DFT results

MACE-MPA-0 (machine-learned potential) run on tetragonal MnIr2Zn (#123) (remark: not the ground state) finished: c44 = 114.9 GPa, Poisson's ratio (Voigt–Reuss–Hill average) = 0.351, longitudinal acoustic velocity (polycrystalline average) = 4.293 km s⁻¹, isotropic aggregate V_S = 2.058 km s⁻¹, Debye temperature from elastic constants = 286.6 K
PET-OMat-S (machine-learned potential) run on Zr2IrCo (P4/mmm) finished: c44 = 53.62 GPa, Poisson's ratio (Voigt–Reuss–Hill average) = 0.390, longitudinal acoustic velocity (polycrystalline average) = 4.616 km s⁻¹, isotropic aggregate V_S = 1.957 km s⁻¹, Debye temperature from elastic constants = 254.7 K
PBEsol run on cubic Li9NTe3 (#221) finished: c44 = 31.23 GPa, median optical transition energy = 4.974 eV, Poisson's ratio (Voigt–Reuss–Hill average) = 0.199, longitudinal acoustic velocity (polycrystalline average) = 4.609 km s⁻¹, isotropic aggregate V_S = 2.825 km s⁻¹, Debye temperature from elastic constants = 362.0 K
PET-OMat-S (machine-learned potential) run on tetragonal LaIr2Ga2 (#129) finished: c44 = 26.43 GPa, Poisson's ratio (Voigt–Reuss–Hill average) = 0.389, longitudinal acoustic velocity (polycrystalline average) = 3.885 km s⁻¹, isotropic aggregate V_S = 1.659 km s⁻¹, Debye temperature from elastic constants = 208.0 K
PBEsol run on tetragonal FeSn4 (#124) finished: c44 = 33.62 GPa, Poisson's ratio (Voigt–Reuss–Hill average) = 0.302, longitudinal acoustic velocity (polycrystalline average) = 3.694 km s⁻¹, isotropic aggregate V_S = 1.967 km s⁻¹, Debye temperature from elastic constants = 233.6 K
MACE-MPA-0 (machine-learned potential) run on tetragonal K2IrBr5 (#123) finished: c44 = 3.26 GPa, Poisson's ratio (Voigt–Reuss–Hill average) = 0.317, longitudinal acoustic velocity (polycrystalline average) = 2.071 km s⁻¹, isotropic aggregate V_S = 1.071 km s⁻¹, Debye temperature from elastic constants = 108.8 K
SevenNet-l3i5 (machine-learned potential) run on trigonal FeRuPd2 (#156) finished: c44 = 26.38 GPa, Poisson's ratio (Voigt–Reuss–Hill average) = 0.417, longitudinal acoustic velocity (polycrystalline average) = 4.462 km s⁻¹, isotropic aggregate V_S = 1.682 km s⁻¹, Debye temperature from elastic constants = 231.3 K
PBEsol run on MgGeTe2 (P4/mmm) finished: c44 = 24.42 GPa, Poisson's ratio (Voigt–Reuss–Hill average) = 0.227, longitudinal acoustic velocity (polycrystalline average) = 4.242 km s⁻¹, isotropic aggregate V_S = 2.523 km s⁻¹, Debye temperature from elastic constants = 281.7 K